1. the reaction Ru(cymene)(tmm)* → Ru(cymene)* + tmm* on Ru(0001) precovered with 7.5 O per nm², 1.59 nm² cell, cymene: p-cymene, tmm: trimethylenemethane: rev-vdW-DF2 (remark: this method missed its lab check on clean surfaces' barriers; the clean surface's value is doubtful; only an estimate, as no saddle converged; it binds differently on the clean surface) transition-state destabilisation relative to the clean surface, both energies referenced to the gas (positive = less stable) -0.89 eV
2. reaction Rh(C2H4)2(acac)* → Rh(C2H4)(acac)* + C2H4* on Rh(111) precovered with 10.2 O per nm², 1.57 nm² cell, acac: acetylacetonate: RPBE//rev-vdW-DF2 (remark: it binds differently on the clean surface; the clean surface's value is doubtful) transition-state destabilisation relative to the clean surface, both energies referenced to the gas (positive = less stable) 0.16 eV